Relaxed structures from a DFT study of MoF6 adsorbed on Si-terminated Mo3Si(110) precovered with 5.2 I per nm²

They can include metastable forms and reference structures, such as a clean host or a free molecule. Learned potentials proposed many of the starting structures, and made any amorphous part.

A slab (F6I7Mo49Si24, net moment 1.4 μB), relaxed in rev-vdW-DF2 with the first 32 atoms held:
86
Lattice="11.9807 0 0 -3.9936 11.2955 0 0 0 25" pbc="T T F"
Si 5.99 0 6
Si 9.984 1.412 6
Si 1.997 2.824 6
Si 5.99 4.236 6
Si -1.997 5.648 6
Si 1.997 7.06 6
Si 5.99 8.472 6
Si -1.997 9.884 6
Mo 0.499 0.706 6.865
Mo 3.494 0.706 6.865
Mo -0.499 3.53 6.865
Mo 8.486 3.53 6.865
Mo 4.493 6.354 6.865
Mo 7.488 6.354 6.865
Mo 0.499 9.178 6.865
Mo 3.494 9.178 6.865
Mo 7.987 0.706 7.729
Mo 5.99 2.118 7.729
Mo 3.994 3.53 7.729
Mo 1.997 4.942 7.729
Mo 0 6.354 7.729
Mo -1.997 7.766 7.729
Mo 7.987 9.178 7.729
Mo 5.99 10.589 7.729
Mo 1.498 2.118 8.594
Mo 10.483 2.118 8.594
Mo 6.489 4.942 8.594
Mo 9.485 4.942 8.594
Mo 2.496 7.766 8.594
Mo 5.491 7.766 8.594
Mo -1.498 10.589 8.594
Mo 1.498 10.589 8.594
Si 3.996 1.414 9.443
Si 7.98 2.829 9.43
Si -0.001 4.241 9.43
Si 3.993 5.642 9.448
Si 7.987 7.07 9.439
Si -0.011 8.473 9.429
Si 3.994 9.894 9.434
Si 0.004 0.005 9.454
Mo 9.427 0.625 10.327
Mo 6.549 0.797 10.318
Mo 5.413 3.441 10.344
Mo 2.554 3.6 10.319
Mo 1.436 6.274 10.311
Mo -1.453 6.446 10.317
Mo -2.556 9.112 10.331
Mo 6.548 9.268 10.329
Mo 0.016 2.131 11.128
Mo 9.984 3.528 11.11
Mo 7.982 4.94 11.119
Mo 5.988 6.356 11.121
Mo 4.002 7.771 11.113
Mo 1.994 9.164 11.102
Mo -0.003 10.597 11.133
Mo 2.015 0.738 11.178
Mo 7.625 2.289 12.107
Mo 0.382 4.787 12.075
Mo 3.586 5.048 12.132
Mo 8.376 7.597 12.123
Mo -0.373 7.928 12.109
Mo 4.397 10.408 12.113
Mo 7.621 10.74 12.134
Mo 4.367 1.945 12.2
Si 2.013 11.289 12.643
Si 9.942 1.402 12.691
Si 5.931 4.235 12.702
Si -2.005 5.701 12.688
Si 1.94 7.048 12.678
Si 5.997 8.52 12.705
Si -2.041 9.845 12.721
Si 1.993 2.928 12.786
F 4.396 1.765 14.335
F 1.889 2.735 14.548
I 11.104 0.433 14.833
I 7.249 3.273 14.797
I -0.735 4.765 14.794
I 3.152 6.245 14.806
I 7.32 7.614 14.842
I -0.711 8.707 14.818
I 3.244 10.507 14.81
F 2.403 0.329 15.289
Mo 3.213 1.847 16.001
F 3.907 3.564 16.175
F 4.423 0.943 17.092
F 1.993 2.019 17.415

A slab (F6I7Mo49Si24, net moment 1.9 μB), relaxed in rev-vdW-DF2 with the first 32 atoms held:
86
Lattice="11.9807 0 0 -3.9936 11.2955 0 0 0 25" pbc="T T F"
Si 5.99 0 6
Si 9.984 1.412 6
Si 1.997 2.824 6
Si 5.99 4.236 6
Si -1.997 5.648 6
Si 1.997 7.06 6
Si 5.99 8.472 6
Si -1.997 9.884 6
Mo 0.499 0.706 6.865
Mo 3.494 0.706 6.865
Mo -0.499 3.53 6.865
Mo 8.486 3.53 6.865
Mo 4.493 6.354 6.865
Mo 7.488 6.354 6.865
Mo 0.499 9.178 6.865
Mo 3.494 9.178 6.865
Mo 7.987 0.706 7.729
Mo 5.99 2.118 7.729
Mo 3.994 3.53 7.729
Mo 1.997 4.942 7.729
Mo 0 6.354 7.729
Mo -1.997 7.766 7.729
Mo 7.987 9.178 7.729
Mo 5.99 10.589 7.729
Mo 1.498 2.118 8.594
Mo 10.483 2.118 8.594
Mo 6.489 4.942 8.594
Mo 9.485 4.942 8.594
Mo 2.496 7.766 8.594
Mo 5.491 7.766 8.594
Mo -1.498 10.589 8.594
Mo 1.498 10.589 8.594
Si 11.976 0.001 9.434
Si 3.994 1.416 9.434
Si 7.976 2.834 9.429
Si 0.004 4.237 9.427
Si 0 8.465 9.432
Si 3.996 9.882 9.434
Si 3.994 5.643 9.453
Si 7.988 7.073 9.459
Mo 9.42 0.621 10.32
Mo 6.547 0.8 10.309
Mo 5.405 3.45 10.348
Mo 2.565 3.616 10.341
Mo 1.459 6.251 10.323
Mo -1.462 6.452 10.313
Mo -2.543 9.117 10.326
Mo 6.545 9.249 10.323
Mo 2.003 0.72 11.134
Mo 0.005 2.124 11.103
Mo 9.981 3.534 11.105
Mo 7.993 4.955 11.118
Mo 5.987 6.35 11.143
Mo 1.995 9.164 11.079
Mo -0.007 10.587 11.134
Mo 3.989 7.748 11.162
Mo 7.632 2.283 12.092
Mo 0.377 4.748 12.083
Mo -0.442 7.961 12.086
Mo 4.396 10.391 12.111
Mo 7.617 10.735 12.076
Mo 4.367 1.913 12.163
Mo 8.444 7.675 12.171
Mo 3.586 5.097 12.282
Si 2.032 11.27 12.628
Si 9.945 1.402 12.673
Si 5.972 4.25 12.685
Si -1.992 5.725 12.704
Si 1.949 7.032 12.685
Si 6.022 8.521 12.715
Si 1.96 2.847 12.76
Si -2.013 9.911 12.819
F 4.304 1.708 14.293
F -1.628 10.53 14.435
F 1.838 2.335 14.462
I 0.651 7.992 14.748
I 11.076 0.402 14.787
I 7.173 3.256 14.78
I -0.788 4.57 14.76
I 3.389 10.59 14.795
I 7.312 7.634 14.877
I 3.66 5.257 15.025
Mo 3.016 0.965 15.661
F 0.291 11.07 16.314
F 1.538 0.588 16.73
F 3.5 2.403 16.777

A slab (F6I7Mo49Si24, net moment 1.4 μB), relaxed in rev-vdW-DF2 with the first 32 atoms held:
86
Lattice="11.9807 0 0 -3.9936 11.2955 0 0 0 25" pbc="T T F"
Si 5.99 0 6
Si 9.984 1.412 6
Si 1.997 2.824 6
Si 5.99 4.236 6
Si -1.997 5.648 6
Si 1.997 7.06 6
Si 5.99 8.472 6
Si -1.997 9.884 6
Mo 0.499 0.706 6.865
Mo 3.494 0.706 6.865
Mo -0.499 3.53 6.865
Mo 8.486 3.53 6.865
Mo 4.493 6.354 6.865
Mo 7.488 6.354 6.865
Mo 0.499 9.178 6.865
Mo 3.494 9.178 6.865
Mo 7.987 0.706 7.729
Mo 5.99 2.118 7.729
Mo 3.994 3.53 7.729
Mo 1.997 4.942 7.729
Mo 0 6.354 7.729
Mo -1.997 7.766 7.729
Mo 7.987 9.178 7.729
Mo 5.99 10.589 7.729
Mo 1.498 2.118 8.594
Mo 10.483 2.118 8.594
Mo 6.489 4.942 8.594
Mo 9.485 4.942 8.594
Mo 2.496 7.766 8.594
Mo 5.491 7.766 8.594
Mo -1.498 10.589 8.594
Mo 1.498 10.589 8.594
Si 11.974 0.005 9.43
Si 3.992 1.417 9.43
Si 7.987 2.818 9.448
Si -0.001 4.246 9.439
Si 3.982 5.649 9.428
Si 7.988 7.07 9.434
Si 3.996 9.885 9.443
Si 0.004 8.477 9.454
Mo 9.407 0.617 10.344
Mo 6.548 0.776 10.319
Mo 5.43 3.45 10.311
Mo 2.541 3.621 10.317
Mo 1.437 6.288 10.331
Mo -1.439 6.443 10.328
Mo -2.554 9.097 10.327
Mo 6.549 9.269 10.318
Mo 1.997 0.704 11.11
Mo -0.004 2.117 11.118
Mo 9.982 3.532 11.121
Mo 7.995 4.947 11.112
Mo 5.987 6.34 11.102
Mo 3.991 7.772 11.133
Mo 0.016 10.602 11.128
Mo 2.014 9.209 11.179
Mo 4.376 1.964 12.075
Mo 7.579 2.223 12.132
Mo 0.388 4.772 12.123
Mo 3.62 5.104 12.108
Mo 8.391 7.584 12.113
Mo -0.367 7.916 12.133
Mo 7.626 10.761 12.107
Mo 4.366 10.417 12.199
Si 6.006 8.464 12.642
Si 9.925 1.411 12.701
Si 1.989 2.876 12.688
Si 5.934 4.224 12.678
Si -1.99 5.696 12.705
Si 1.952 7.021 12.721
Si -2.039 9.874 12.691
Si 5.987 0.104 12.786
F 4.395 10.236 14.335
F 1.886 11.203 14.547
I 11.24 0.449 14.797
I 3.258 1.941 14.793
I 7.149 3.422 14.806
I -0.667 4.79 14.842
I 3.282 5.881 14.817
I 7.237 7.684 14.809
I -0.877 8.904 14.833
F 2.404 8.796 15.285
Mo 3.21 10.315 16
F 7.893 0.737 16.178
F 4.423 9.412 17.09
F 1.991 10.478 17.414

A slab (F6I7Mo49Si24, net moment 1.8 μB), relaxed in rev-vdW-DF2 with the first 32 atoms held:
86
Lattice="11.9807 0 0 -3.9936 11.2955 0 0 0 25" pbc="T T F"
Si 5.99 0 6
Si 9.984 1.412 6
Si 1.997 2.824 6
Si 5.99 4.236 6
Si -1.997 5.648 6
Si 1.997 7.06 6
Si 5.99 8.472 6
Si -1.997 9.884 6
Mo 0.499 0.706 6.865
Mo 3.494 0.706 6.865
Mo -0.499 3.53 6.865
Mo 8.486 3.53 6.865
Mo 4.493 6.354 6.865
Mo 7.488 6.354 6.865
Mo 0.499 9.178 6.865
Mo 3.494 9.178 6.865
Mo 7.987 0.706 7.729
Mo 5.99 2.118 7.729
Mo 3.994 3.53 7.729
Mo 1.997 4.942 7.729
Mo 0 6.354 7.729
Mo -1.997 7.766 7.729
Mo 7.987 9.178 7.729
Mo 5.99 10.589 7.729
Mo 1.498 2.118 8.594
Mo 10.483 2.118 8.594
Mo 6.489 4.942 8.594
Mo 9.485 4.942 8.594
Mo 2.496 7.766 8.594
Mo 5.491 7.766 8.594
Mo -1.498 10.589 8.594
Mo 1.498 10.589 8.594
Si 11.976 0.008 9.432
Si 3.983 1.422 9.426
Si 7.984 2.823 9.448
Si 3.988 5.644 9.44
Si 7.983 7.061 9.437
Si -0.004 8.467 9.435
Si 4.003 9.882 9.438
Si 0.012 4.247 9.455
Mo 9.413 0.623 10.334
Mo 6.545 0.778 10.301
Mo 5.423 3.448 10.318
Mo 2.55 3.643 10.343
Mo 1.464 6.291 10.345
Mo -1.435 6.431 10.326
Mo -2.566 9.093 10.323
Mo 6.545 9.261 10.308
Mo 1.992 0.709 11.108
Mo 0.001 2.131 11.128
Mo 9.988 3.533 11.127
Mo 7.994 4.934 11.12
Mo 5.978 6.322 11.122
Mo 3.98 7.752 11.147
Mo 2.004 9.198 11.121
Mo 0.001 10.591 11.098
Mo 4.374 1.93 12.073
Mo 7.581 2.192 12.126
Mo 8.38 7.564 12.107
Mo -0.378 7.915 12.082
Mo 4.37 10.414 12.15
Mo 7.611 10.757 12.101
Mo 0.441 4.839 12.153
Mo 3.614 5.165 12.248
Si 6.011 8.471 12.638
Si 5.968 0.048 12.739
Si 9.934 1.408 12.699
Si 1.996 2.894 12.704
Si 5.958 4.19 12.681
Si -1.984 5.686 12.71
Si -2.051 9.877 12.673
Si 1.986 7.171 12.835
F 4.287 10.208 14.287
F 2.278 7.985 14.407
F 1.833 10.913 14.46
I 3.213 1.711 14.733
I 11.179 0.399 14.811
I 7.164 3.224 14.815
I 7.224 7.63 14.79
I -0.972 8.861 14.795
I -0.647 4.835 14.864
I 3.751 5.332 14.991
Mo 2.998 9.613 15.701
F 4.23 8.46 16.473
F 1.484 9.329 16.743
F 3.532 11.128 16.692

A slab (F6I7Mo49Si24, net moment 1.4 μB), relaxed in rev-vdW-DF2 with the first 32 atoms held:
86
Lattice="11.9807 0 0 -3.9936 11.2955 0 0 0 25" pbc="T T F"
Si 5.99 0 6
Si 9.984 1.412 6
Si 1.997 2.824 6
Si 5.99 4.236 6
Si -1.997 5.648 6
Si 1.997 7.06 6
Si 5.99 8.472 6
Si -1.997 9.884 6
Mo 0.499 0.706 6.865
Mo 3.494 0.706 6.865
Mo -0.499 3.53 6.865
Mo 8.486 3.53 6.865
Mo 4.493 6.354 6.865
Mo 7.488 6.354 6.865
Mo 0.499 9.178 6.865
Mo 3.494 9.178 6.865
Mo 7.987 0.706 7.729
Mo 5.99 2.118 7.729
Mo 3.994 3.53 7.729
Mo 1.997 4.942 7.729
Mo 0 6.354 7.729
Mo -1.997 7.766 7.729
Mo 7.987 9.178 7.729
Mo 5.99 10.589 7.729
Mo 1.498 2.118 8.594
Mo 10.483 2.118 8.594
Mo 6.489 4.942 8.594
Mo 9.485 4.942 8.594
Mo 2.496 7.766 8.594
Mo 5.491 7.766 8.594
Mo -1.498 10.589 8.594
Mo 1.498 10.589 8.594
Si 3.996 1.414 9.443
Si 7.98 2.828 9.43
Si -0.001 4.241 9.431
Si 3.993 5.642 9.448
Si 7.986 7.07 9.439
Si -0.011 8.473 9.428
Si 3.994 9.894 9.434
Si 0.004 0.005 9.454
Mo 9.426 0.625 10.327
Mo 6.549 0.797 10.318
Mo 5.413 3.441 10.344
Mo 2.554 3.599 10.319
Mo 1.436 6.274 10.311
Mo -1.453 6.445 10.317
Mo -2.556 9.112 10.331
Mo 6.548 9.267 10.328
Mo 0.016 2.131 11.128
Mo 9.984 3.528 11.11
Mo 7.982 4.94 11.118
Mo 5.988 6.356 11.121
Mo 4.002 7.77 11.112
Mo 1.994 9.164 11.102
Mo -0.003 10.596 11.134
Mo 2.014 0.737 11.178
Mo 7.625 2.289 12.106
Mo 0.382 4.788 12.074
Mo 3.585 5.047 12.132
Mo 8.376 7.596 12.123
Mo -0.373 7.927 12.108
Mo 4.398 10.407 12.113
Mo 7.62 10.74 12.133
Mo 4.366 1.945 12.2
Si 2.013 11.288 12.643
Si 9.941 1.402 12.691
Si 5.931 4.236 12.701
Si -2.005 5.699 12.688
Si 1.941 7.046 12.678
Si 5.998 8.52 12.705
Si -2.041 9.844 12.721
Si 1.992 2.928 12.786
F 4.396 1.768 14.335
F 1.885 2.731 14.546
I 11.104 0.432 14.834
I 7.247 3.274 14.797
I -0.736 4.764 14.793
I 3.156 6.243 14.806
I 7.321 7.614 14.842
I -0.709 8.701 14.819
I 3.244 10.508 14.809
F 2.405 0.322 15.27
Mo 3.208 1.836 15.998
F 3.887 3.557 16.185
F 4.421 0.933 17.087
F 1.984 1.984 17.412
